First-principles data

PBEsol predicts that the Ta-Nb-Mo compound TaNb2Mo13 (P4/mmm) has a V/N of 15.7 Å³ per atom.